With HSE06, we obtain for CuAuBi₂Te₆ in Cm (under uniaxial strain of +2.4% in the [001] direction) a longest Cu–X distance (X = first-shell neighbor) of 2.637 Å and a mean ε_trans of -0.759 %.
Calculations on La₂Cu₂O₅ in Pbam (biaxially strained by -1.2% in the (001) plane) with r2SCAN yield a longest Cu–X distance (X = first-shell neighbor) of 1.962 Å and an out-of-plane strain ε⊥ for the (001) orientation of 0.790 %.
Calculations on Lu₃CuO₆ in P1̄ (under uniaxial strain of +1.5% in the [010] direction) with r2SCAN yield a longest Cu–X distance (X = first-shell neighbor) of 1.893 Å and a mean ε_trans of -0.408 %.
Calculations on Hf₂Ti₂PdCu in Cmmm (biaxially strained by -3.6% in the (001) plane) with r2SCAN yield a longest Cu–X distance (X = first-shell neighbor) of 3.066 Å and an out-of-plane strain ε⊥ for the (001) orientation of 4.190 %.
With r2SCAN, we obtain for RuAgCu₂ in P2/m (biaxially strained by +1.2% in the (001) plane) a longest Cu–X distance (X = first-shell neighbor) of 2.769 Å and an out-of-plane strain ε⊥ for the (001) orientation of -0.866 %.
Calculations on BaCu₄Se₃ in Cmcm (biaxially strained by +3% in the (100) plane) with r2SCAN yield a longest Cu–X distance (X = first-shell neighbor) of 3.021 Å and an out-of-plane strain ε⊥ for the (100) orientation of -1.935 %.
With PBEsol, we obtain for MnCu₃Fe₆Al₆ in C2 (biaxially strained by +0.5% in the (010) plane) a longest Cu–X distance (X = first-shell neighbor) of 3.020 Å and an out-of-plane strain ε⊥ for the (010) orientation of -0.189 %.
Calculations on SrCu₂O₃ in Pmmn (under uniaxial strain of -1% in the [001] direction) with PBEsol yield a longest Cu–X distance (X = first-shell neighbor) of 1.963 Å and a mean ε_trans of 0.084 %.